Calculations on ordered Ba0.5Ca0.5Al2O4 (Pm) (biaxially strained by -2.25% in the (100) plane, cell otherwise fixed) with PET-OMat-S (machine-learned potential) yield a strain-induced change in total energy of 11.28 meV/atom and a mean biaxial stress (tension positive) of -7.400 GPa.
Calculations on NbW7 (P4/mmm) (at p = 16 GPa) with r2SCAN+SOC yield an electronic DOS in a window of about ±0.2 eV centered on the Fermi energy of 0.334 states/eV per atom.
With PBEsol+D3(BJ), we obtain for C34H20F4O2 (P-1) (at p = 3 GPa) a calculated smallest valence-to-conduction band gap at the same k-point of 0.933 eV.
With r2SCAN+D3(BJ), we obtain for O1-NiO2 (P-3m1) (+0.8% uniaxial strain along [1-100]) an average volume per atom of 9.8 Å3/atom.
Calculations on KO (P63/mmc) with HSE06@PBE yield a calculated electronic band gap of 4.26 eV.
Calculations on In2Ti2O7 (C2/m) ((001) in-plane biaxial strain of -1%) with HSE06 yield a calculated smallest valence-to-conduction band gap at the same k-point of 4.947 eV, a strain-induced change in total energy of 2.225 meV/atom and a mean biaxial stress (tension positive) of -2.278 GPa.
Calculations on NaNbS2 (P-6m2) ((0001) in-plane biaxial strain of -1%) with LDA yield a CBM effective mass of 0.49 m0.
With rVV10, we obtain for C4H8N2S2 (C2/c) a directionally averaged hole effective mass (harmonic mean) of 2.884 m0.
Calculations on FeCoMn (Pnma) (uniaxial strain ∥ [010]: +2%, transverse dimensions constant) with r²SCAN yield an electronic DOS in a window of about ±0.4 eV centered on the Fermi energy of 1.227 states/eV per atom, a strain-induced change in total energy of 7.656 meV/atom and a longitudinal stress in uniaxial tension (+) or compression (−) of 11.65 GPa.
Calculations on Na5CoSeO2 (P4/mmm) with PBEsol yield a VRH shear modulus G of 19.46 GPa, a modulus of elasticity (Hill average) of 49.65 GPa, an elastic modulus C11 of 68.14 GPa, an elastic modulus C12 of 10.44 GPa, an elastic modulus C13 of 21.64 GPa and an elastic modulus C33 of 97.19 GPa.
Calculations on Li2MgBr4 (Cmmm) with rSCAN yield a CBM effective mass of 0.33 m0.
Calculations on LiNi5 (Cmmm) with MACE-MPA-0 (machine-learned potential) (remark: without LO-TO splitting) yield a highest phonon wavenumber at q = 0 (without LO–TO splitting) of 464 cm^-1.